DFT results

Compound  Symmetry  Case  Theory  Result
tetragonal Ti3Cu2  I4/mmm  -  PBEsol  V/N 14.4 Å³ per atom
SrCo2Ga2  P4/nmm  (100) surface, 10.4 Å film  PBEsol  work function Φ 3.45 eV